Relaxed structures from a DFT study of Au on Cd's site in CdTe (F-43m)

They can include metastable forms, forms that only their symmetry keeps from distorting, and reference structures, such as a clean host or a free molecule. Many lattices were held, and may come from another functional. Learned potentials proposed many of the starting structures, and made any amorphous part.

A supercell with the defect (1 Au, 107 Cd and 108 Te atoms, charge -1), relaxed in r2SCAN:
216
Lattice="0 0 19.6721 0 19.6724 0 -19.6724 0 0" pbc="T T T"
Cd -13.138 0.001 0
Cd -6.535 0 0
Au -0.011 -0.001 0.009
Cd -16.431 3.241 0.04
Cd -9.836 3.274 0
Cd 0 6.534 0
Cd -13.12 6.553 0.002
Cd -16.399 9.837 0
Cd -9.836 9.836 -0.001
Cd -3.273 9.836 -0.001
Cd -6.553 13.119 0.002
Cd -0.001 13.138 0
Cd -9.837 16.399 -0.001
Cd -3.244 16.429 0.038
Te -18.086 1.586 1.587
Te -11.48 1.638 1.638
Te -4.902 1.639 1.638
Te -14.757 4.916 1.636
Te -8.195 4.915 1.64
Te -1.638 4.901 1.639
Te -18.035 8.192 1.637
Te -11.475 8.197 1.639
Te -4.915 8.195 1.64
Te -14.757 11.477 1.64
Te -8.197 11.475 1.639
Te -1.637 11.48 1.638
Te -18.034 14.771 1.638
Te -11.477 14.757 1.64
Te -4.917 14.756 1.636
Te -14.771 18.034 1.638
Te -8.192 18.035 1.638
Te -1.591 18.082 1.591
Cd -16.43 0.041 3.241
Cd -19.631 3.242 3.242
Cd -0.039 16.429 3.244
Cd -3.245 19.634 3.244
Cd -9.836 0.001 3.273
Cd -13.123 3.279 3.278
Cd -6.543 3.268 3.267
Cd -16.394 6.55 3.277
Cd -3.267 6.544 3.267
Cd -9.835 6.555 3.276
Cd -13.118 9.838 3.276
Cd -6.554 9.835 3.276
Cd 0 9.837 3.273
Cd -16.405 13.13 3.266
Cd -9.838 13.118 3.275
Cd -3.279 13.123 3.278
Cd -13.129 16.406 3.266
Cd -6.55 16.395 3.278
Te -14.756 1.636 4.916
Te -8.195 1.64 4.916
Te -1.638 1.639 4.902
Te -18.036 4.916 4.916
Te -11.475 4.918 4.918
Te -4.916 4.916 4.916
Te -14.755 8.197 4.918
Te -8.196 8.196 4.918
Te -1.639 8.195 4.916
Te -18.032 11.478 4.915
Te -11.476 11.476 4.917
Te -4.918 11.475 4.918
Te -14.756 14.756 4.916
Te -8.197 14.754 4.918
Te -1.636 14.756 4.917
Te -18.033 18.034 4.901
Te -11.477 18.033 4.916
Te -4.917 18.036 4.917
Cd -0.001 0 6.534
Cd -16.395 3.278 6.549
Cd -3.267 3.268 6.543
Cd -16.405 16.406 6.543
Cd -3.279 16.394 6.549
Cd -13.12 0.003 6.552
Cd -6.554 -0.002 6.554
Cd -9.835 3.277 6.554
Cd -19.67 6.554 6.553
Cd -13.117 6.556 6.555
Cd -6.553 6.554 6.553
Cd -16.397 9.838 6.554
Cd -9.836 9.836 6.555
Cd -3.276 9.835 6.554
Cd -13.119 13.119 6.552
Cd -6.557 13.116 6.556
Cd -0.003 13.12 6.553
Cd -9.838 16.397 6.554
Te -18.035 1.637 8.192
Te -11.475 1.639 8.197
Te -4.915 1.64 8.195
Te -14.755 4.918 8.197
Te -8.196 4.918 8.197
Te -1.639 4.916 8.195
Te -18.033 8.197 8.197
Te -11.475 8.197 8.197
Te -4.917 8.196 8.197
Te -14.754 11.476 8.196
Te -8.197 11.475 8.197
Te -1.639 11.476 8.197
Te -18.032 14.757 8.195
Te -11.476 14.755 8.196
Te -4.918 14.754 8.197
Te -14.756 18.033 8.195
Te -8.197 18.033 8.197
Te -1.637 18.034 8.192
Cd -16.399 0 9.836
Cd -9.837 0.001 9.836
Cd -3.274 0 9.836
Cd -13.118 3.277 9.837
Cd -6.554 3.277 9.835
Cd 0 3.274 9.836
Cd -16.397 6.555 9.837
Cd -9.836 6.556 9.836
Cd -3.276 6.555 9.835
Cd -13.117 9.836 9.835
Cd -6.556 9.836 9.836
Cd 0 9.837 9.836
Cd -16.396 13.119 9.834
Cd -9.837 13.117 9.836
Cd -3.277 13.118 9.837
Cd -13.118 16.397 9.834
Cd -6.555 16.396 9.837
Cd 0 16.399 9.836
Te -14.756 1.64 11.477
Te -8.196 1.639 11.476
Te -1.637 1.637 11.48
Te -18.032 4.916 11.477
Te -11.476 4.918 11.476
Te -4.917 4.918 11.476
Te -14.755 8.196 11.476
Te -8.196 8.196 11.476
Te -1.638 8.197 11.476
Te -18.033 11.476 11.476
Te -11.475 11.475 11.475
Te -4.917 11.476 11.476
Te -14.754 14.755 11.475
Te -8.196 14.754 11.476
Te -1.64 14.757 11.477
Te -18.034 18.035 11.48
Te -11.476 18.033 11.476
Te -4.916 18.032 11.477
Cd -13.12 -0.002 13.119
Cd -6.553 0.003 13.119
Cd 0 0 13.137
Cd -16.405 3.268 13.128
Cd -9.837 3.277 13.118
Cd -3.277 3.278 13.123
Cd -13.12 6.554 13.119
Cd -6.556 6.556 13.116
Cd -0.003 6.553 13.12
Cd -16.397 9.835 13.118
Cd -9.836 9.836 13.116
Cd -3.276 9.838 13.118
Cd -13.116 13.116 13.116
Cd -6.554 13.119 13.119
Cd 0.002 13.121 13.119
Cd -16.394 16.395 13.123
Cd -9.835 16.396 13.118
Cd -3.267 16.406 13.128
Te -18.033 1.638 14.77
Te -11.477 1.64 14.757
Te -4.915 1.635 14.757
Te -14.756 4.916 14.756
Te -8.196 4.917 14.755
Te -1.635 4.915 14.757
Te -18.032 8.195 14.757
Te -11.476 8.196 14.755
Te -4.917 8.197 14.755
Te -14.754 11.475 14.755
Te -8.196 11.476 14.755
Te -1.639 11.477 14.757
Te -18.036 14.757 14.757
Te -11.475 14.754 14.755
Te -4.916 14.756 14.756
Te -14.757 18.037 14.757
Te -8.195 18.033 14.756
Te -1.638 18.033 14.771
Cd -9.836 0 16.398
Cd -3.242 0.04 16.43
Cd -0.039 3.241 16.43
Cd -13.129 3.268 16.404
Cd -6.549 3.278 16.394
Cd -16.406 6.544 16.405
Cd -3.277 6.549 16.394
Cd -9.837 6.554 16.396
Cd -13.118 9.835 16.396
Cd -6.554 9.837 16.395
Cd 0 9.837 16.398
Cd -16.394 13.124 16.394
Cd -9.835 13.118 16.396
Cd -3.267 13.129 16.404
Cd -19.631 16.432 16.43
Cd -13.123 16.395 16.394
Cd -6.544 16.405 16.404
Cd -16.432 19.632 16.431
Te -14.771 1.638 18.033
Te -8.192 1.637 18.035
Te -18.033 4.901 18.034
Te -11.477 4.916 18.032
Te -4.915 4.916 18.037
Te -14.757 8.195 18.032
Te -8.196 8.196 18.033
Te -1.637 8.192 18.035
Te -18.035 11.48 18.035
Te -11.476 11.476 18.033
Te -4.915 11.477 18.032
Te -14.757 14.757 18.037
Te -8.195 14.757 18.032
Te -1.638 14.771 18.033
Te -11.48 18.035 18.035
Te -4.902 18.034 18.034
Te -1.586 1.586 18.086
Te -18.089 18.089 18.088
Cd -3.242 3.242 19.631
Cd -16.433 16.433 19.63
Cd -6.553 6.553 19.67
Cd -13.12 13.12 19.669
